Simulation summary

When Cd3Mg3S2Se4 (P3m1) is calculated with r2SCAN+rVV10, the electron band mass is 0.18 mₑ.

When Sc7Ni2Te2 (Imm2, no. 44) is calculated with DFT-PBEsol, the atomic volume is 21 Å^3/atom.